Compound	Space group	Case	Functional	Remark	Result
orthorhombic TiRhSi	Pnma	-	PET-OMat-S (machine-learned potential)	-	volume 14.6 Å^3/atom
monoclinic Cs2HfF4Cl2	C2/m	sulfur substituting for chlorine (S_Cl), 1 out of 8	r2SCAN+D3(BJ)-ATM	doubtful: it relaxed to a cell whose proportions differ from the given one's by over 8%	cell spin magnetic moment 1 Bohr magnetons; highest spin moment of any atom 0.712 Bohr magnetons